formula & symmetry & system & functional & remark & result \\
\hline
TiV5Sn2 & P-4m2 & neutral Ti vacancy, 32-atom cell, from the pure elements & DFT (PBEsol) & - & defect formation enthalpy ΔH_f 2.16 eV \\
MgLaSn & P6_3/mmc & In substituting for Mg (In_Mg), 1 out of 12 & HSE06 hybrid DFT & - & mean density of states in a window of roughly ±0.4 eV centred on E_F 0.427 states/eV per atom \\
Zr3Ir & C2 & - & DFT (PBEsol) & - & mean density of states in a window of roughly ±0.4 eV centred on E_F 1.125 states/eV per atom \\
MgHgZn2S4(11-20) & R3m & film thickness 7.8 Å & r2SCAN meta-GGA & - & γ_surf 0.41 J/m^2 \\
TiIr5 & Cmmm & - & HSE06 hybrid DFT & - & theoretical band-gap energy 0.00 eV \\
SrCaPt2Al6 & Amm2 & - & DFT-LDA & - & mean density of states in a window of roughly ±0.4 eV centred on E_F 0.459 states/eV per atom \\
TiVMoPt(1 1 0) & F-43m & film thickness 8.7 Å & WC & - & theoretical band-gap energy 0.00 eV \\
Hf4ZrCo5 & P4/mmm & - & HISS & doubtful & mean density of states in a window of roughly ±0.2 eV centred on E_F 0.247 states/eV per atom; spin polarization around the Fermi energy 74.80 % \\